compound	space group	functional	remark	theoretical minimum direct band gap [eV]
DyFS	P4/nmm, No. 129	HSE	4f levels left out	2.16